First-principles data

At the DFT-r2SCAN level, N on O's site in amorphous Ga-Zn oxide (Ga:Zn = 1:2) (at an O site originally bonded to Zn at 1.96 Å, Zn at 1.97 Å, Zn at 1.99 Å, Zn at 2.00 Å) (remark: a learned potential made the glass; not checked against measurements, and a related check on crystals missed; one site in one model) shows a (+/-) defect level above the top of the valence band of 0.48 eV.
At the ωB97M-V//ωB97X-D3(BJ) level, removal of one neutral chlorine atom from gaseous ReCl$_5$⁻ to leave ReCl$_4$⁻ (remark: not checked against measurements; far from the other functionals) shows a ΔE of dissociation at 0 K of 2.95 eV.
According to PBE0-D3(BJ)/SMD//B3LYP-D4, the aqueous cleavage of the Ge-Ge bond of Ge(GeH3)(OH)2-GeH3 (a cluster model of germanium) by HF with HCl (3 further explicit waters, etchant at 1 mol/L, its parts already together, associative path) (remark: this method missed its lab check) has a relative Gibbs energy of the pre-reactive complex (25 °C, separated reactants as zero) of 3.3 kJ/mol, a G$_{rel}$ of the 1st TS (Ge–F formation with 3-fold H transfer, 25 °C, separated reactants as reference) of 24.5 kJ/mol, a Gibbs free energy of the first intermediate (adduct) relative to the separated reactants at 25 °C of 9.3 kJ/mol, a ΔG(25 °C) for separated reactants → TS2 (2 H transfers accompanying Ge–Ge cleavage) of 138.4 kJ/mol, a relative free energy of the bond-cleaved second intermediate bearing a new group on its center (25 °C, sum of isolated reactants set to zero) of 122.9 kJ/mol and a relative free energy of TS3 (2 H transfers, 25 °C, isolated reactants = 0) of 127.2 kJ/mol.
According to ωB97M-V//r2SCAN+rVV10, the reaction Ni* + 2 Cl* + SMe2(g) → Ni vacancy + NiCl2(SMe2)(g) at a top Ni atom (originally bonded to 5 Cl) on NiCl$_2$(10$\bar{1}$4) facet (1.44 nm² cell) (remark: not checked against measurements) has a net reaction energy per atom removed of 2.34 eV.
At the DFT-r2SCAN level, a Ga atom (with a share of the trapped electrons; neighbours O at 1.84, 1.87 and 1.89 Å; nearest metal In at 2.82 Å; 1.68 Å from the defect) at an O vacancy (charge 0; the missing O was bonded to 1 In and 2 Ga; nearest metals Ga at 1.7 Å, In at 1.9 Å, Ga at 2.4 Å, In at 3.3 Å and Ga at 3.4 Å) in a-InGaZnO$_4$ (cooling rate 3 K/ps) (remark: such values missed their lab check; a learned potential made the glass; the sign means little, as η is near 1) shows a ⁷¹Ga QCC (C_Q) of 10.9 MHz and a quadrupole asymmetry parameter η of 0.90.
According to r2SCAN+rVV10, the reaction Ru(tmm)(CO)3 → Ru(tmm)(CO)2* + CO* (Ru(tmm)(CO)3 = tricarbonyl(trimethylenemethane)ruthenium) at a full inhibitor layer of methanesulfonic acid (bound by MeSO3H → CH3SO3* + ½ H2; 5.4 per nm²) on clean (111) surface of copper (1.48 nm² cell) (remark: not checked against measurements; a higher saddle may lie on the way; a surface atom is drawn up, over an unknown barrier; an unconfirmed saddle; the inhibitors move aside, over an unknown barrier; the reference layer relaxed to a lower form) has an E$_{TS}$ − E(separated reactants) of 1.65 eV, a barrier height measured from the adsorbed state of 2.15 eV and a shift of the transition-state energy by the inhibitor, inhibited less uninhibited surface, each at its best site of 2.40 eV.
At the r2SCAN+rVV10 level, bis(cyclopentadienyl)dimethylhafnium adsorbed on a full inhibitor layer of bis(dimethylamino)dimethylsilane (bound by SiMe2(NMe2)2 + H* → SiC4H12N* + C2H7N; 1.7 per nm²) on amorphous HfO$_2$ with 6.7×10¹⁴ OH/cm² (1.19 nm² cell) (remark: not checked against measurements; one patch of a glass that a learned potential made) shows a ΔE$_{ads}$ for the molecularly adsorbed state (negative = stable) of -0.62 eV.
At the transition-state theory on rev-vdW-DF2//r2SCAN+rVV10 level, the reaction [C4H10O3P]* + Mo(PhEt)2 → [C4H10O3P]Mo(PhEt)* + PhEt (Mo(PhEt)2 = bis(ethylbenzene)molybdenum) at a full inhibitor layer of butylphosphonic acid (bound by BuPO3H2 + OH* → PC4H10O3* + H2O; 3.4 per nm²), less one molecule per cell, on amorphous SiO$_2$ with 4.1×10¹⁴ OH/cm² (1.45 nm² cell, gas at 10 Pa) (remark: not checked against measurements; no saddle was found; one patch of a glass that a learned potential made; the products lie above the transition state; the slab has a lower form; with estimated vibrations) shows a log10(r$_{net}$ / s⁻¹) per site at 150 °C, competing reactions neglected of -28.9, a log10(r$_{net}$ / s⁻¹) per site at 250 °C, competing reactions neglected of -23.1 and a log10(r$_{net}$ / s⁻¹) per site at 350 °C, competing reactions neglected of -19.2.
At the transition-state theory on PBEsol with r2SCAN+rVV10's prefactor level, a Ru adatom on Mo(211) (remark: the same calculation in r2SCAN+rVV10 missed its lab check on barriers) shows a site-to-site jump frequency per path along the easiest direction at 25 °C of 89 s⁻¹, a site-to-site jump frequency per path along the easiest direction at 100 °C of 11000 s⁻¹, a site-to-site jump frequency per path along the easiest direction at 250 °C of 2.8e+06 s⁻¹ and a site-to-site jump frequency per path along the easiest direction at 400 °C of 6.1e+07 s⁻¹.
At the RPBE ΔSCF on r2SCAN+rVV10 geometries level, a surface Ir atom (bonded to 9 Ir, and to O of the adsorbate; 0.1 Å above the adsorbate-free surface's top heavy atom; one of 3 alike) beside adsorbed atomic O on pristine iridium (111) substrate (coverage 0.98 per nm²) shows a binding energy of the Ir 4f7/2 photoemission line (zero at the Fermi level, calibrated using one measured line) of 60.60 eV and an E$_B$(Ir 4f7/2) − E$_B$(substrate Ir 4f7/2) of -0.21 eV.
According to RPBE//rev-vdW-DF2, the reaction O2* → 2 O* on Rh(111) precovered with 2.0 CH2CHCH2 per nm² (1.01 nm² cell) (remark: any barrier to entering the layer is left out) has an E$_{TS}$ − E(gas-phase reactant) of -0.86 eV.
According to LAK on r2SCAN geometries, a Ga atom (neighbours O at 1.81, 1.84, 1.86 and 1.87 Å; nearest metal Ga at 3.11 Å; 4.71 Å from the defect) at an O vacancy holding one H (charge 0; as H on metal; the missing O was bonded to 2 Ga and 1 Zn; nearest metals Ga at 1.6 Å, Ga at 1.9 Å, Zn at 2.2 Å, Ga at 3.2 Å and Ga at 3.3 Å) in amorphous oxide with a metal composition of In:Ga:Zn = 1:3:2 (remark: not checked against measurements; a learned potential made the glass; the isotropic part lacks core polarization; this form is never the stable one in HSE06) has an isotropic ⁶⁹Ga hyperfine interaction A$_{iso}$ of 43.0 MHz, a ⁶⁹Ga hyperfine tensor eigenvalue closest to zero of 40.4 MHz, a ⁶⁹Ga HFC tensor principal value of intermediate magnitude of 40.9 MHz and a principal value of A(⁶⁹Ga) with the largest magnitude of 47.6 MHz.
According to B2GP-PLYP-D3(BJ)//ωB97X-D3(BJ), the gas-phase dissociative ionization e⁻ + FSO3H → OSFO2⁺ + H + 2 e⁻ (parent molecule: fluorosulfonic acid) (remark: not checked against measurements) has a thermochemical threshold at 0 K of 17.32 eV.
At the PBE0-D3(BJ) level, the gas-phase reaction Cu(acac)(CO) → Cu(acac) + CO (acac: acetylacetonato) shows a d(Cu-C) to the leaving ligand in the reactant of 1.765 Å, a total Mayer-Wiberg bond order to the leaving ligand of 0.75, a relaxed force constant of the dissociating bond of 277 N/m, a QTAIM charge of the leaving ligand in the reactant of -0.10 e and a bond snapping energy (electronic, unrelaxed fragments) of 185 kJ/mol.
According to ωB97X-D3(BJ), gaseous GeMe3(SiMe3) (name: trimethyl(trimethylsilyl)germane) has a distance from central Ge to ligand C of 1.962 Å, a Ge–Si separation of 2.366 Å, a C-Ge-C bond angle of 108 degrees and a ∠C–Ge–Si of 111 degrees.
According to B3LYP-D4/C-PCM, the first transition state in the aqueous cleavage of the Si-C bond of Si(CH2SiH3)(OH)2-CH2SiH3 (a cluster model of SiC or SiCO) by F⁻ (3 further explicit waters, etchant at 1 mol/L, associative path; at this point: Si-F forms) has a Si(central)–C(leaving) bond length of 1.876 Å, an abs(ν$_{imag}$) of 114 1/cm, a length of the partially formed Si-F bond of 2.160 Å and a bond angle between the attacking and departing groups of 85 degrees.
At the PBEsol on r2SCAN geometries level, the γ-line for a rigid shift of 1/2[1$\bar{1}$0] on the (110) plane of lead telluride (PbTe) (Fm$\bar{3}$m) (remark: not checked against measurements; the crystal is soft or unstable, so it depends on the cell's height) shows an unstable stacking fault energy γ$_{usf}$ with relaxation only normal to the slip plane of 386 mJ/m².
At the PBE0-D3(BJ) on r2SCAN+rVV10 geometries level, the reaction Al-O + NH3 → Al-NH2 + H-O of one molecule with one Al-O bond in amorphous Al2O3 (lowest found in a search over such bonds) (remark: barely checked against measurements; a learned potential made the glass; probably about 0.2 eV too low, to judge by coupled cluster on molecules; the search is unsure in glasses with a metal; the molecule may have easier ways to react; includes a lasting rearrangement of the glass) shows an energy of the activated complex relative to the free gas and the bare glass of 0.27 eV.
At the r2SCAN ΔSCF on r2SCAN+rVV10 geometries level, a Cl atom (bonded to Al, and to Si of the surface; one of 2 alike) of intact adsorbed AlMeCl2 on bare (100)-oriented silicon surface with asymmetric dimers in a primitive (2×2) pattern (coverage 0.85 per nm²) (remark: not checked against measurements; at best metastable, as a reacted form is lower) shows a core-level Cl 2p3/2 binding-energy shift (relative to Cl bonded to Al in gaseous AlMeCl2) of -1.04 eV, an initial-state part of the Cl 2p3/2 shift (relative to Cl bonded to Al in gaseous AlMeCl2) of 1.48 eV and a final-state (screening) part of the Cl 2p3/2 shift (relative to Cl bonded to Al in gaseous AlMeCl2) of -2.52 eV.
At the r2SCAN + dilute-defect thermodynamics level, a missing Sc atom in Al$_2$Sc (Fd$\bar{3}$m) (remark: not checked against measurements) shows an effective E$_f$ of the defect in stoichiometric material at low T of 2.00 eV.
At the r2SCAN+rVV10 level, a free-standing (100) film of 8 cation layers cut from α-PbO2-type (Pbcn) GeO2 (indexed on a 4.3 × 5.3 × 4.8 Å cell, bare) (remark: not checked against measurements) shows an E$_{surf}$ (mean of both faces) of 2.10 J/m², an energy relative to bulk rutile (P42/mnm) of 516.8 meV per cation, an energy of the bulk counterpart above bulk rutile (P42/mnm) of 99.7 meV per cation and an absolute difference in E$_{vac}$ between the top and bottom surfaces of 0.00 eV.
At the HSE06 on r2SCAN geometries level, an In atom (bonded to 6 O; to 5 O without the defect; 3.96 Å from the defect) at an O vacancy holding one H (charge -1; as H on metal; the missing O was bonded to 4 In; nearest metals In at 1.8 Å, In at 2.0 Å, In at 2.6 Å, In at 2.8 Å and In at 3.4 Å) in amorphous oxide with a metal composition of In:Ga:Zn = 4:1:1 (remark: such values missed their lab check, which had only other elements; a learned potential made the glass; it may ionize in a larger cell; metals trap two of the electrons, and in HSE06 such forms are almost never as stable as charge +1) shows an indium-115 quadrupolar coupling C_Q of -256 MHz.
According to scalar-relativistic r2SCAN, an isolated neutral B–Sc atom pair (lowest electronic state found, positive if the Sc end is positive) has a dipole moment function μ(R) at R = 0.8 Å of 3.53 D, a dipole moment function μ(R) at R = 0.9 Å of 4.53 D, a dipole moment function μ(R) at R = 1 Å of 5.36 D, a dipole moment function μ(R) at R = 1.1 Å of 5.97 D, a dipole moment function μ(R) at R = 1.2 Å of 6.30 D and a dipole moment function μ(R) at R = 1.3 Å of 6.43 D.
At the r2SCAN+rVV10//rev-vdW-DF2 level, the reaction 4/9 CoAl(s) + AlH(CH3)2(g) → 2/9 Co2Al5(s) + 1/12 Al4C3(s) + 7/4 CH4(g) (remark: this method missed its lab check, putting depositions too far uphill) shows a reaction energy (electronic) of -1.96 eV, a Gibbs free energy change at 200 °C for gaseous reactants and products each at 1 bar of -1.96 eV, a Gibbs free energy change at 300 °C for gaseous reactants and products each at 1 bar of -1.98 eV and a Gibbs free energy change at 400 °C for gaseous reactants and products each at 1 bar of -2.00 eV.
At the rev-vdW-DF2 level, CH3C(C)CH3 adsorbed on Al/Co-terminated CoAl(110) shows a sum of net atomic Bader charges over the adsorbate of -0.79 e, an adsorbate-induced work function change, one adsorbate per 0.91 nm² of -0.70 eV and a highest harmonic vibrational frequency of the adsorbate of 2996 1/cm.
According to r2SCAN+rVV10, tetragonal HfO$_2$ in P42/nmc with Sn at 3.12% of the cation sites and uncompensated O vacancies at 3.12% of the O sites (stress-free, one quasi-random Hf31SnO62 cell) (remark: not checked against measurements) has a shortest edge length of the pseudo-cubic unit cell of 5.050 Å, a middle pseudocubic lattice parameter of 5.054 Å and a longest cell edge in the pseudocubic setting of 5.184 Å.
At the DFT-r2SCAN level, a H interstitial defect adjacent to a missing In atom in indium phosphide (InP) (charge -2, atom: P with 3 In at 2.52 to 2.53 Å, 2.2 Å from the defect) shows a P Bader charge q (ground state) of -0.69 e and a P Bader charge variation ΔQ with respect to the perfect lattice of 0.13 e.
According to DFT-r2SCAN, tetragonal HfO$_2$ in P42/nmc with Si at 3.12% of the cation sites and uncompensated O vacancies at 3.12% of the O sites (stress-free, one quasi-random Hf31SiO62 cell) (remark: not checked against measurements; the tetragonal cell is distorted, and is tetragonal only on average; the atoms moved further after the cell was relaxed, which leaves some stress) has a shortest edge length of the pseudo-cubic unit cell of 5.049 Å, a middle pseudocubic lattice parameter of 5.053 Å and a longest cell edge in the pseudocubic setting of 5.184 Å.
At the DD-r2SCAN level, a H interstitial defect adjacent to Si on the Ga site in gallium phosphide (GaP) (in its lowest form at each charge) (remark: not checked against measurements) shows a lowest principal value of the force dipole tensor at defect charge q = 0 (positive when it dilates the crystal) of -2.7 eV, an intermediate eigenvalue of the elastic dipole tensor in charge state 0 (positive for lattice expansion) of 0.0 eV and a maximum eigenvalue of the elastic dipole tensor P$_{ij}$ for q = 0 (positive = expansive) of 0.0 eV.
According to PBEsol on r2SCAN geometries, Na on Si's site in CoSi2 (Fm-3m) (remark: not checked against measurements) has a heat of solution of sodium (references: bulk Na and bulk Si) of 3.68 eV.
At the harmonic transition-state theory on optB88-vdW//rev-vdW-DF2 level, CH$_3$NC(CH$_2$)NCH$_2$* → CH$_3$NC(CH$_2$)N* + CH$_2$* on Si-terminated NiSi$_2$(111) (remark: the same calculation in rev-vdW-DF2 missed its lab check on barriers) shows a log10 k$_f$(200 °C) in s⁻¹ of 2.1, a log10 k$_f$(300 °C) in s⁻¹ of 4.1, a log10 k$_f$(400 °C) in s⁻¹ of 5.4 and a log10 of the reverse rate constant in s⁻¹ at 300 °C, per site at unit coverages of 4.5.
According to scalar-relativistic ωB97M-V, an isolated neutral Pd–Re atom pair (lowest electronic state found, relative to the separate atoms) (remark: not checked against measurements; lacks spin-orbit coupling, which matters here) has a pair potential V(r) at r = 1.8 Å of 4.618 eV, a pair potential V(r) at r = 2 Å of 0.625 eV and a pair potential V(r) at r = 2.2 Å of -0.907 eV.